Q: What does PBEsol ΔSCF on r²SCAN+rVV10 geometries give for a surface Ti atom (bonded to 5 N, and to O of the adsorbate; level with the adsorbate-free surface's top heavy atom; one of 2 alike) beside reacted tBuCOOH (split into C5H9O2 (on Ti) and H (on Ti)) on bare TiN (100) substrate (coverage 0.86 per nm²) (remark: its lab check passed, but had no case like this; other products may be lower)?
A: The ΔE_B(Ti 2p3/2) relative to the substrate line is 0.34 eV.